Calculated properties

crystal & method & remark & result \\
\hline
SiO2(100) (P41212) on a BaSnO3(110) substrate & r²SCAN+rVV10 with HSE06 band edges & - & band offset VBM(SiO2) − VBM(BaSnO3) -1.29 eV; band offset CBM(SiO2) − CBM(BaSnO3) 3.68 eV \\
Fm-3m MgO(100) on P-62m CaP(10-10) & r²SCAN+rVV10 with HSE06 band edges & - & band offset VBM(MgO) − VBM(CaP) -3.70 eV; band offset CBM(MgO) − CBM(CaP) 1.97 eV \\
BaMoO4(101) on a TiO2(101) (I41/amd) substrate & r²SCAN+rVV10 with HSE06 band edges & - & band offset VBM(BaMoO4) − VBM(TiO2) -0.765 eV; band offset CBM(BaMoO4) − CBM(TiO2) 1.17 eV \\
NaBr(100) on a PtS(112) substrate, fit 2 & r²SCAN+rVV10 with HSE06 band edges & - & band offset VBM(NaBr) − VBM(PtS) -2.14 eV; band offset CBM(NaBr) − CBM(PtS) 1.63 eV \\
BeO(11-20) on a CuAlS2(101) substrate & r²SCAN+rVV10 with HSE06 band edges & - & band offset VBM(BeO) − VBM(CuAlS2) -4.18 eV; band offset CBM(BeO) − CBM(CuAlS2) 2.28 eV \\
NdOCl(001) on a GaP(100) substrate, fit 2 & r²SCAN+rVV10 with HSE06 band edges & 4f levels left out & band offset VBM(NdOCl) − VBM(GaP) -2.84 eV; band offset CBM(NdOCl) − CBM(GaP) 0.888 eV \\
Lu2O3(110) on a rhombohedral GeTe(11-20) substrate & r²SCAN+rVV10 with HSE06 band edges & - & band offset VBM(Lu2O3) − VBM(GeTe) -3.24 eV; band offset CBM(Lu2O3) − CBM(GeTe) 1.78 eV \\
CaO(100) on a CdTe(100) substrate & r²SCAN+rVV10 with HSE06 band edges & - & band offset VBM(CaO) − VBM(CdTe) -1.37 eV; band offset CBM(CaO) − CBM(CdTe) 2.65 eV \\
LaCuOSe(100) on a CuCrO2(1-102) substrate & r²SCAN+rVV10 with HSE06 band edges & - & band offset VBM(LaCuOSe) − VBM(CuCrO2) 0.803 eV; band offset CBM(LaCuOSe) − CBM(CuCrO2) 0.167 eV \\
AlAs(110) on an InP(110) substrate & r²SCAN+rVV10 with HSE06 band edges & - & band offset VBM(AlAs) − VBM(InP) -0.204 eV; band offset CBM(AlAs) − CBM(InP) 0.394 eV \\
SnO2(101) on a LiRhO2(10-14) substrate & r²SCAN+rVV10 with HSE06 band edges & - & band offset VBM(SnO2) − VBM(LiRhO2) -1.53 eV; band offset CBM(SnO2) − CBM(LiRhO2) -2.06 eV \\
CaO(100) on a PtS(101) substrate & r²SCAN+rVV10 with HSE06 band edges & - & band offset VBM(CaO) − VBM(PtS) -1.61 eV; band offset CBM(CaO) − CBM(PtS) 2.13 eV \\
Fm-3m MgS(100) on Pnma Ca2Si(001) & r²SCAN+rVV10 with HSE06 band edges & - & band offset VBM(MgS) − VBM(Ca2Si) -2.80 eV; band offset CBM(MgS) − CBM(Ca2Si) 0.354 eV \\
AlP(110) on a CaGeN2(110) substrate, fit 2 & r²SCAN+rVV10 with HSE06 band edges & - & band offset VBM(AlP) − VBM(CaGeN2) 1.11 eV; band offset CBM(AlP) − CBM(CaGeN2) -0.636 eV \\
P42/mnm ZnSb2O6(101) on R-3c TeO3(01-12), fit 2 & r²SCAN+rVV10 with HSE06 band edges & - & band offset VBM(ZnSb2O6) − VBM(TeO3) 0.894 eV; band offset CBM(ZnSb2O6) − CBM(TeO3) 0.560 eV \\
AlN(11-20) on a RbTmS2(10-14) substrate & r²SCAN+rVV10 with HSE06 band edges & 4f levels left out & band offset VBM(AlN) − VBM(RbTmS2) -0.634 eV; band offset CBM(AlN) − CBM(RbTmS2) 1.83 eV \\
Fm-3m PbS(100) on Pbam PbZrO3(001) & r²SCAN+rVV10 with HSE06 band edges & - & band offset VBM(PbS) − VBM(PbZrO3) 1.73 eV; band offset CBM(PbS) − CBM(PbZrO3) -1.36 eV \\
monoclinic HfO2(10-1) on an As2Se3(010) substrate & r²SCAN+rVV10 with HSE06 band edges & - & band offset VBM(HfO2) − VBM(As2Se3) -2.33 eV; band offset CBM(HfO2) − CBM(As2Se3) 1.37 eV \\
SrCl2(111) on a CsICl2(01-12) substrate, fit 2 & r²SCAN+rVV10 with HSE06 band edges & - & band offset VBM(SrCl2) − VBM(CsICl2) -1.06 eV; band offset CBM(SrCl2) − CBM(CsICl2) 2.38 eV \\
AlAs(110) on a Lu2O3(110) substrate & r²SCAN+rVV10 with HSE06 band edges & - & band offset VBM(AlAs) − VBM(Lu2O3) 2.29 eV; band offset CBM(AlAs) − CBM(Lu2O3) -1.45 eV \\
MgO(100) on a ZrOS(100) substrate & r²SCAN+rVV10 with HSE06 band edges & - & band offset VBM(MgO) − VBM(ZrOS) -1.27 eV; band offset CBM(MgO) − CBM(ZrOS) 1.94 eV \\
BaO(100) on a Sm2O2Te(101) substrate, fit 2 & r²SCAN+rVV10 with HSE06 band edges & 4f levels left out & band offset VBM(BaO) − VBM(Sm2O2Te) -1.52 eV; band offset CBM(BaO) − CBM(Sm2O2Te) -0.318 eV \\
Pm-3m BaZrO3(100) on P4/nmm LaSF(001) & r²SCAN+rVV10 with HSE06 band edges & - & band offset VBM(BaZrO3) − VBM(LaSF) -0.808 eV; band offset CBM(BaZrO3) − CBM(LaSF) 1.52 eV \\
LiF(100) on a Li3TaO4(001) substrate & r²SCAN+rVV10 with HSE06 band edges & - & band offset VBM(LiF) − VBM(Li3TaO4) -2.30 eV; band offset CBM(LiF) − CBM(Li3TaO4) 3.39 eV \\
Fm-3m RbF(100) on Cmc21 Sr2Nb2O7(010) & r²SCAN+rVV10 with HSE06 band edges & - & band offset VBM(RbF) − VBM(Sr2Nb2O7) -1.82 eV; band offset CBM(RbF) − CBM(Sr2Nb2O7) 1.87 eV \\
BaF2(110) on a ZnTe(110) substrate & r²SCAN+rVV10 with HSE06 band edges & - & band offset VBM(BaF2) − VBM(ZnTe) -5.04 eV; band offset CBM(BaF2) − CBM(ZnTe) 1.76 eV \\
Si2N2O(100) on a Mg2PN3(100) substrate & r²SCAN+rVV10 with HSE06 band edges & - & band offset VBM(Si2N2O) − VBM(Mg2PN3) -2.56 eV; band offset CBM(Si2N2O) − CBM(Mg2PN3) -1.05 eV \\
Fm-3m NaCl(100) on I-42d ZnSnP2(110), fit 3 & r²SCAN+rVV10 with HSE06 band edges & - & band offset VBM(NaCl) − VBM(ZnSnP2) -3.20 eV; band offset CBM(NaCl) − CBM(ZnSnP2) 1.76 eV \\
Cu3TaSe4(100) on a Bi2TeO6(010) substrate & r²SCAN+rVV10 with HSE06 band edges & - & band offset VBM(Cu3TaSe4) − VBM(Bi2TeO6) 1.50 eV; band offset CBM(Cu3TaSe4) − CBM(Bi2TeO6) 0.925 eV \\
F-43m InAs(110) on Fm-3m PbSe(110) & r²SCAN+rVV10 with HSE06 band edges & - & band offset VBM(InAs) − VBM(PbSe) -0.0904 eV; band offset CBM(InAs) − CBM(PbSe) -0.110 eV \\
NiCl2(0001) on a ScVO4(100) substrate & r²SCAN+rVV10 with HSE06 band edges & - & band offset VBM(NiCl2) − VBM(ScVO4) 0.522 eV; band offset CBM(NiCl2) − CBM(ScVO4) 0.617 eV \\
Fm-3m SrO(100) on I4/mmm Ba2ZrS4(001) & r²SCAN+rVV10 with HSE06 band edges & - & band offset VBM(SrO) − VBM(Ba2ZrS4) -0.643 eV; band offset CBM(SrO) − CBM(Ba2ZrS4) 2.77 eV \\